Computed values

At the DFT-r2SCAN level, Cu substituting for Rh in LaRhNiAl2 in Cmme (1 in 6) shows a substitution energy of 1.6 eV.

According to optB86b-vdW, a (110) slab of Mg₃CaSr₂ (thickness ≈ 9 Å, indices referred to the ordered cell, Ba substituted for the outermost Ca) has a work function of 2.9 eV.

At the DFT-PBEsol level, neutral V_Se (site 1 of 2) in HgSn₅Se₆ in No. 12 (36-site supercell) shows a density of states within about 0.4 eV of the Fermi level of 0.238 states/eV per atom.

At the DFT (LDA) level, the (110) GaZnScCa surface in No. 216 (9.7 Å thin film) shows a calculated band gap of 0.0 eV.